Computed values

copper gallium tungsten oxide CuGaW2O8 (P2, No. 3), +0.75% shear strain between [001] and [010]
functional: PET-MAD-S 1.6 (machine-learned potential)
strain energy per atom: 0.088 meV/atom
shear component of the stress tensor: 0.418 GPa

ZrNCl, two-dimensional crystal, -1.2% biaxial strain in its plane
functional: WC
strain energy per atom: 4.113 meV/atom
mean normal membrane stress (tension positive): -2.270 N/m

gamma-GaSe, +1.5% biaxial strain in the (0001) plane
functional: PBE+D3(BJ)
strain energy per atom: 3.334 meV/atom
half-trace of the in-plane stress tensor (compression negative): 1.535 GPa

tetragonal PbTiO3, +3% uniaxial strain along [110]
functional: MACE-MPA-0 (machine-learned potential)
strain energy per atom: 6.865 meV/atom
longitudinal stress in uniaxial tension (+) or compression (−): 5.000 GPa

ZrTiS2Se2, two-dimensional crystal, +1% uniaxial strain in its plane, at right angles to a shortest lattice vector
functional: PET-OMat-S+D3(BJ) (machine-learned potential)
strain energy per atom: 0.778 meV/atom
uniaxial stress (tension positive): 0.669 N/m

H2ZnO2, two-dimensional crystal, +0.5% biaxial strain in its plane
functional: r2SCAN
strain energy per atom: 0.273 meV/atom
mean normal membrane stress (tension positive): 0.490 N/m

Ga4P2SbAs (Cm), -2.4% biaxial strain in the (001) plane
functional: GFN1-xTB (tight binding)
strain energy per atom: 10.00 meV/atom
half-trace of the in-plane stress tensor (compression negative): -2.831 GPa

Au-Pb compound AuPb4 (Ccce, No. 68), +4.5% shear strain between [100] and [001]
functional: EAM (force field)
strain energy per atom: 1.737 meV/atom
shear component of the stress tensor: 0.419 GPa

CaWO4 (I41/a), -3% biaxial strain in the (001) plane, other dimensions held
functional: MACE-MPA-0 (machine-learned potential)
strain energy per atom: 16.28 meV/atom
half-trace of the in-plane stress tensor (compression negative): -7.045 GPa

ordered Sn0.125Si0.875 (P3m1, No. 156), -2% biaxial strain in the (0001) plane
functional: PET-MAD-S 1.6 (machine-learned potential)
strain energy per atom: 9.838 meV/atom
half-trace of the in-plane stress tensor (compression negative): -3.742 GPa

barium tantalum titanium oxide Ba3TaTi2O9 (P4/mmm, No. 123), -1.5% uniaxial strain along [100]
functional: SevenNet-l3i5 (machine-learned potential)
strain energy per atom: 2.255 meV/atom
longitudinal stress in uniaxial tension (+) or compression (−): -3.616 GPa

scandium indium gallium oxide Sc2InGaO6 (P-3m1, No. 164), -1% biaxial strain in the (0001) plane
functional: SevenNet-0 (machine-learned potential)
strain energy per atom: 3.062 meV/atom
half-trace of the in-plane stress tensor (compression negative): -3.947 GPa